{"formula": "tetragonal MnRhCoAl", "sg": "P4_2/mmc, no. 131", "xc": "MACE-MPA-0 (machine-learned potential)", "energy relative to the F-43m ordering [meV/atom]": 25.69}